| Compound | Symmetry | System | Theory | Remark | Isotropic ¹³C hyperfine coupling constant [MHz] | Dipolar part of the ¹³C hyperfine interaction, (A∥ − A_iso)/2 [MHz] |
|---|---|---|---|---|---|---|
| 4H-silicon carbide | P6₃mc | titanium interstitial, 4H polytype, charge +1, spin 3/2, about C3v symmetry, nucleus: C with 4 Si at 1.88 to 1.89 Å, 5.0 Å from the atom with the most spin, mean of 3 alike | r²SCAN on HSE06 geometries | in a test radical the isotropic part was over 25% off the all-electron value | 5.34 | 0.29 |